- SnAl<sub>2</sub>Fe<sub>3</sub> (#164): GGA-PBEsol (remark: without LO-TO splitting) highest-frequency Γ mode without LO–TO splitting 334 cm^-1
- Ru<sub>3</sub>WNb<sub>2</sub>Ti<sub>2</sub> (#99): GGA-PBEsol frequency of the lowest Γ-point optical mode (negative values denote imaginary frequencies) 64.32 cm^-1
- Co<sub>9</sub>FeCr<sub>2</sub>N<sub>3</sub> (#164): r2SCAN meta-GGA volume per atom 10.5 Å3/atom
- Al<sub>5</sub>As<sub>4</sub>P (#82): r2SCAN meta-GGA direction-averaged hole mass m<sub>h</sub> (harmonic mean) 0.288 m0, G<sub>VRH</sub> 46.53 GPa, Young's modulus (Voigt–Reuss–Hill average) 116.8 GPa, single-crystal elastic constant C11 131.8 GPa, single-crystal elastic constant C12 47.91 GPa
- C6H8Al2O4 (P-1): HSE06+D3(BJ) calculated bandgap 3.74 eV
- Ga<sub>2</sub>AuPdZr<sub>2</sub> (#164), P-3m1 order with 38% unlike pairs: HSE06 hybrid DFT (remark: doubtful: it includes the strain energy of another functional's geometry) E<sub>rel</sub> (reference: P-3m1 ordering, 25% unlike pairs) -3.443 meV atom⁻¹
- C<sub>7</sub>H<sub>4</sub>Br<sub>2</sub>S (#11): DFT-LDA (remark: doubtful) direction-averaged hole mass m<sub>h</sub> (harmonic mean) 3.712 m0
- Cu3Ti-type SnCu<sub>3</sub>, +2.4% uniaxial strain along [010]: PET-OMAD-S (machine-learned potential) strain-induced change in total energy 2.423 meV atom⁻¹, uniaxial stress σ (positive in tension) 2.090 GPa